compound; space group; theory; result
tetragonal Rh3SnB; I4/mcm; DFT-r2SCAN; bulk modulus B_0 216 GPa
tetragonal ZrV2Al5; I4/mmm; DFT-r2SCAN; DOS at the Fermi level 0.57 per eV per atom
Ba2IrAuC; P4/mmm; DFT-r2SCAN; "reflectance (λ = 450 nm) 29 %; reflectance (λ = 550 nm) 42 %; reflectance (λ = 633 nm) 46 %; reflectance (λ = 650 nm) 46 %"
triclinic Mn2Al13; P-1; DFT-r2SCAN; "elastic stiffness constant C24 0.4 GPa; elastic stiffness constant C25 -3.5 GPa; elastic stiffness constant C26 -1.4 GPa; elastic stiffness constant C34 -11.6 GPa; elastic stiffness constant C35 0.7 GPa; elastic stiffness constant C36 -11.0 GPa"
orthorhombic BaCu2Ga2Al; Cmcm; DFT-r2SCAN; "Cu quadrupolar coupling constant C_Q (absolute value) 8.84 MHz; highest pure quadrupole resonance frequency of copper 4.71 MHz; electric field gradient V_zz at Ga -5.86 ×10²¹ V/m²; electric field gradient asymmetry η at the gallium nucleus 0.55; Ga quadrupolar coupling constant C_Q (absolute value) 24.2 MHz; highest pure quadrupole resonance frequency of gallium 12.7 MHz"
rhombohedral SrCo2Ga; R-3m; DFT-r2SCAN; mean atomic volume 20.3 Å³ per atom
tetragonal FrK2Ga9; I-4m2; DFT-HSE06; "calculated minimum direct band gap 0.59 eV; calculated band gap in the presence of spin-orbit coupling 0.36 eV; calculated lowest direct bandgap including spin-orbit interaction 0.58 eV"
NaTiVCl6; C2/c; r²SCAN+U; "Ti quadrupolar coupling constant C_Q (absolute value) 52.6 MHz; highest pure quadrupole resonance frequency of titanium 11.3 MHz; electric field gradient V_zz at V -0.28 ×10²¹ V/m²; electric field gradient asymmetry η at the vanadium nucleus 0.79; V quadrupolar coupling constant C_Q (absolute value) 0.353 MHz; highest pure quadrupole resonance frequency of vanadium 0.071 MHz"